First-principles data

With DD-PBE0 on HSE06 geometries, we obtain for a Zr–Ta defect pair (Zr_Hf–Ta_Hf) in ferroelectric orthorhombic HfO₂ (charge -1, spin 1, about C1 symmetry, nucleus: O with 1 Hf at 2.01 Å, 1 Zr at 2.08 Å and 1 Ta at 2.16 Å, 2.16 Å from the atom with the most spin) (remark: the electron may be partly the host's own) an isotropic ¹⁷O hyperfine coupling a of 1.21 MHz, an axial ¹⁷O hyperfine coupling b (A∥ = a + 2b) of 1.38 MHz, a quadrupole coupling eQVzz/h of ¹⁷O of 1.83 MHz and a net spin on the atom (in its Voronoi cell) of 0.071 electrons.
With r2SCAN on HSE06 geometries, we obtain for an oxygen divacancy (V_O–V_O) in theta-Al₂O₃ (charge +1, spin 1/2, on the O site with 3 Al at a mean 1.83 Å and the O site with 3 Al at a mean 1.79 Å, about C1 symmetry, nucleus: O with 3 Al at 1.76 to 1.88 Å, 1.78 Å from the atom with the most spin) (remark: this charge is never the stable one; in a test radical the isotropic part was over 25% off the all-electron value) an isotropic ¹⁷O hyperfine coupling a of -14.7 MHz and an axial ¹⁷O hyperfine coupling b (A∥ = a + 2b) of -4.49 MHz.